Q: What does RPBE//r2SCAN+rVV10 give for the reaction N-H* + Al(NMe2)3 → N-Al(NMe2)2* + HNMe2 (first ligand exchange) on β-Si3N4(0001) terminated with 6.0 NH2 and 6.0 NH groups per nm² (simulation cell of area 1.50 nm²) (remark: r2SCAN+rVV10 missed its lab check on barriers; the path ends above the lowest product, and the step's own rise may be far lower)?
A: The overall Ea (max. rise from any state to a later state, incl. desorption) is 0.86 eV.